First-principles data

PBEsol ΔSCF on r2SCAN+rVV10 geometries run on hydroxylated rutile SnO2(110) with terminal OH groups at 4.7 per nm² and bridging OH groups at 4.7 per nm², Ga atom (in C4H10Ga; bonded to 2 C, and to 2 O of the surface) of the adsorbed product of the step O-H* + GaEt3 → O-GaEt2* + C2H6, θ = 0.78 nm⁻² (remark: its lab check passed, but had no case like this; its calibration, in a metal, may not carry over; the product may have lower forms) finished: binding energy Eb of the gallium 2p3/2 level with respect to the vacuum level of the surface without adsorbates (calibrated to one measured line) = 1121.86 eV
HSE06 on r2SCAN geometries run on amorphous oxide with a metal composition of In:Ga:Zn = 10:1:1, O atom (bonded to 3 In and 1 Zn; 3.45 Å from the defect) at an O vacancy holding one H (charge +1; as H on metal; the missing O was bonded to 2 In and 1 Ga; nearest metals In at 1.8 Å, In at 2.2 Å, Ga at 2.8 Å, In at 3.2 Å and In at 3.6 Å) (remark: such values missed their lab check; a learned potential made the glass) finished: C_Q (e²qQ/h) of ¹⁷O = -4.94 MHz
HSE06 on r2SCAN geometries run on amorphous InGaO_x (In/Ga = 1/2), O atom (bonded to 1 In and 2 Ga; 2.75 Å from the defect) at interstitial H (charge -1; as a hydroxyl; nearest metals Ga at 2.5 Å, Ga at 2.6 Å, In at 2.9 Å, In at 3.1 Å and Ga at 3.3 Å) (remark: such values missed their lab check; a learned potential made the glass; it may ionize in a larger cell; metals trap two of the electrons, and in HSE06 such forms are almost never as stable as charge +1) finished: C_Q (e²qQ/h) of ¹⁷O = 5.82 MHz
r²SCAN run on cubic yttrium oxide, aluminum-oxygen pair (Al_{Y}–O_{i}), charge 0, on the Y site with 6 O at 2.25 to 2.33 Å, atom: Al with 5 O at 1.83 to 2.09 Å, part of the defect finished: ground-state q_Bader(Al) = 2.49 e
r2SCAN+rVV10 run on hydroxylated (101) face of α-cristobalite SiO2 with 4.9 OH nm⁻² present as single silanols, band of the bend of SH bonded to Hf (mixed with the torsion of OH bonded to Si; one mode per cell) at the reacting site after the step O-HfBr3* + H2S → O-HfBr2(SH)* + HBr (earlier: HfBr4 binds at O-H and loses Br as HBr), 1.6 nm² supercell (remark: such values missed their lab check in r2SCAN+rVV10; the product may have lower forms) finished: band position (harmonic approximation) = 615 1/cm, harmonic freq. (deuterated, H → D) = 446 1/cm
DD-PBE0 + transition-state theory with r2SCAN prefactors run on oxygen vacancy in amorphous In–Ga–Zn–O (In:Ga:Zn = 5:1:6), S2 (162-atom structural model) (remark: a learned potential made the glass; not checked against measurements; corrected for the glass's own relaxation) finished: defect diffusivity at 100 °C in charge state +2, as log10(D in cm²/s) = -20.3, defect diffusivity at 200 °C in charge state +2, as log10(D in cm²/s) = -16.0, defect diffusivity at 300 °C in charge state +2, as log10(D in cm²/s) = -13.2
r²SCAN run on amorphous Hf41Si11N48 with one Hf atom replaced by Ta, average over sites (remark: not checked against measurements; a learned potential made the glass; sites were chosen for an easy hop of the host's atom) finished: dopant–vacancy pair binding energy, adjacent Hf vacancy, positive if attractive = -0.16 eV
ωB97M-V/SMD//B3LYP-D4 run on aqueous-phase Si–Br bond breaking induced by the HF2⁻ ion in Si(SiH3)3–Br (model cluster for halogen-etched silicon), 1 extra explicit H2O, etchant concentration 1 mol/L, stepwise via adduct (remark: this method missed its lab check; rough, as its top isn't a saddle; with so few waters the barrier may be far off) finished: gas-phase electronic component of the free-energy barrier at 25 °C = -83.7 kJ/mol, continuum solvation correction ΔΔG_solv to the free-energy barrier at 25 °C = 59.3 kJ/mol, ZPE contribution to ΔG‡ at 25 °C = 7.4 kJ/mol, ΔH‡_thermal (25 °C, excl. ZPE) = 2.5 kJ/mol, entropic component of the activation free energy (−TΔS, 25 °C) = 44.1 kJ/mol
r2SCAN+rVV10 run on β-Si3N4(0001) functionalized with NH2 at 6.0/nm² and NH at 6.0/nm², band of the twist of NH2 bonded to Hf and Si (mixed with the rock of NH2 bonded to Hf and Si; the lower in wavenumber of 2 such; one mode per cell) at the reacting site before the step N-HfCl(NH2)2* + NH3 → N-Hf(NH2)3* + HCl (earlier: HfCl4 binds at N-H and loses Cl as HCl, then NH3 replaces the grafted group's Cl with NH2, releasing HCl (twice)), 1.5 nm² supercell finished: band composition (share of the assigned motion) = 69 %
r²SCAN run on beta-gallium oxide, nitrogen-vacancy pair (N_{O}–v_{Ga}), CN(Ga site) = 4 O at 1.84 Å on average, CN(O site) = 3 Ga at 1.87 Å on average, total moment 2 μ_B in the 0 charge state and 1 μ_B in the -1 charge state (remark: one charge is never the lowest (negative U); such barriers missed their lab check, and real ones can be far lower) finished: height of the crossing point above the initial-state minimum in the configuration coordinate diagram, electron capture at q = 0 = 0.05 eV, Marcus activation energy for electron capture by the defect in charge state 0 = 0.03 eV
HISS run on rutile titanium dioxide, yttrium-on-titanium substitution, total magnetic moment 1 μB for q = 0 and 0 μB for q = -1 (remark: depends on the cell's size; such barriers missed their lab check, and real ones can be far lower) finished: height of the crossing point above the initial-state minimum in the configuration coordinate diagram, electron capture at q = 0 = 0.60 eV
optB88-vdW//rev-vdW-DF2 run on CH2CH2OH on MeCp-covered Ru(0001) (MeCp coverage 1.9 nm⁻²), 1.59 nm² surface supercell (remark: the same calculation in rev-vdW-DF2 missed its lab check on clean surfaces) finished: formation energy taking CH4(g), H2O(g) and H2(g) as reference states = 1.38 eV